First-principles data

Compound & Space group & Theory & Remark & Average electron effective mass [m₀] \\
\hline
Na$_4$Cs$_4$PoTe$_3$ & I4mm, no. 107 & DFT (PBEsol) & - & 0.21 \\
Tl2SCl6 & Fm-3m & DFT (PBEsol) & - & 0.51 \\
Al$_4$PAs$_2$Sb & I$\bar{4}$, no. 82 & DFT (LDA) & doubtful & 0.28 \\
CdBe$_3$Se$_2$Te$_2$ & Fmm2, no. 42 & PBEsol+D3(BJ) & - & 0.30 \\
GaKF$_3$ & P$\bar{1}$, no. 2 & DFT (PBEsol) & - & 0.93 \\
RuTaAs & F$\bar{4}$3m, no. 216 & LAK & - & 0.22 \\
Ir4BiSb3P4 & P1, triclinic & DFT (PBEsol) & - & 0.39 \\
K$_4$BrCl$_3$ & Imm2, no. 44 & DFT (PBEsol) & - & 0.50 \\
AgCu$_3$Ba$_2$O$_4$ & C2/m, no. 12 & DFT (r2SCAN) & - & 0.40 \\
Cu$_2$MgSiSe$_4$ & I$\bar{4}$2m, no. 121 & HISS & - & 0.19 \\
ZnHg$_2$MgTe$_4$ & Pmm2, no. 25 & DFT (r2SCAN) & - & 0.07 \\
SnCd$_4$SiO$_8$ & F$\bar{4}$3m, no. 216 & rMS-RPBEl & - & 0.19 \\